{"compound": "4H-SiC", "system": "substitutional chlorine impurity at the carbon site next to interstitial oxygen, 4H polytype, charge +3, C1 symmetry", "method": "HSE06 at r²SCAN's lattice", "remark": "the structure may be metastable in r2SCAN", "bond length O-C (at the defect) [Å]": 1.415}
{"compound": "bare α-Al2O3(0001)", "system": "O atom (bonded to C and Ti, and to Al of the surface; one of 3 alike) of intact adsorbed Ti(OiPr)4, coverage 0.73 per nm²", "method": "r²SCAN+rVV10", "bond length O-C [Å]": 1.44, "bond length O-Ti [Å]": 2.07, "bond length O-Al (to the surface) [Å]": 1.79, "height above the adsorbate-free surface's top heavy atom [Å]": 1.9}